First-principles data

crystal  space group  system  functional  remark  total spin magnetic moment of the cell [μ_B]  maximum local spin moment [μ_B]
In4Ga3Sb7  Cm, no. 8  neutral antisite Sb on the Ga sublattice (Sb_Ga) (site 1 of 3), simulation box of 42 atoms  HISS  doubtful  0.491  0.062
Sb4Te3  R-3m, no. 166  Ti atom occupying a Sb lattice site (Ti_Sb) (6-fold site), substituted fraction x = 1/16  PBEsol  doubtful: the moment doesn't fit the electron count, so bands are partly filled on this k-mesh  0.856  0.698
Ga4Al3P3As4  R3m  neutral As vacancy (site 3 of 4), 42-atom cell  AK13  -  1  0.224
Ba3Y4O9  R3  Au substituting for Y (site 2 of 4), 1 in 8  BEEF-vdW  doubtful: the cell's symmetry or starting geometry may have kept it from a lower structure  2  0.681
Lu2Si2O7  C2/m, no. 12  Ag atom occupying a Si lattice site (Ag_Si), substituted fraction x = 1/6  PBEsol  -  1  0.385
Tl2InTiCl6  R-3  Mn substituting for Ti, 1 in 4  PBEsol+U  -  7  4.580
chalcopyrite MgSiP2  -  Co atom occupying a Mg lattice site (Co_Mg), substituted fraction x = 1/16  LDA  -  3  1.946
K2CdAsH  P21/m, no. 11  Ga atom occupying a Cd lattice site (Ga_Cd), substituted fraction x = 1/8  r2SCAN+D3(BJ)  doubtful  0.000  0.000